First-principles data

| compound | space group | method | calculated density [g cm⁻³] | formation energy ΔEcp relative to the most competing phases [meV/atom] | cohesive energy [eV atom⁻¹] | DOS at the Fermi level [per eV per atom] |
|---|---|---|---|---|---|---|
| CdTi3 | Pm-3m | r2SCAN | 5.82 | 74 | 3.77 | 0.68 |